First-principles data

## C11b WSi2 with C substituted on Si sites at the (112)[1-10] symmetric tilt grain boundary, solute coverage of one atom per 0.82 nm²
PBEsol results
remark: not checked against measurements; the solute relaxes over 1 Å off that site
lowest segregation energy, referenced to a substitutional site in bulk WSi2 (negative values favour segregation): -3.00 eV

## Si substituting for W at the coincidence interface of tetragonal WSi2(110) with N-terminated TiN(111), substituting on the most compressed W site, one antisite atom per 0.71 nm², matched at 4:9 surface cells, rotated by 0.2°, TiN strained by 1.2% and 0.4%
r2SCAN results
remark: not checked against measurements; an idealized interface, with no sites tried inside the TiN; the antisite atom relaxes over 1 Å off that site
energy of the segregated solute minus that of the solute on a substitutional site in bulk WSi2: -5.47 eV